Formula, Space group, System, Functional, Remark, Result
wurtzite InAs, -, "Ga incorporated on the In sublattice, 1 in 18", DFT-r2SCAN, -, lattice parameter a 4.292 Å; cell parameter along the c axis 7.053 Å; average distance from the impurity site to the 4 nearest atoms 2.494 Å; relative variation of the volume per atom -1.210 %
YInSe3, P3m1, -, HSE06+D3(BJ), doubtful: it includes the strain energy of another functional's geometry, heat of formation -1.38 eV atom⁻¹
Ga₂CuPSeS, "C222₁, #20", -, PET-OMAD-S (machine-learned potential), -, arithmetic mean of the Voigt and Reuss shear moduli 34.81 GPa; modulus of elasticity (Hill average) 90.69 GPa; Γ-point frequency of the computational cell's topmost phonon branch 361.8 cm⁻¹; enthalpy of mixing ΔH_mix from the I4̄m2 end members CuGa₂PSe₂ and CuGa₂PS₂ -0.463 meV/atom; ν_H 0.303; isotropic aggregate V_P 5.062 km s⁻¹
LaYMo2N6, Pm, -, DFT-r2SCAN, -, average volume per atom 16.1 Å³ per atom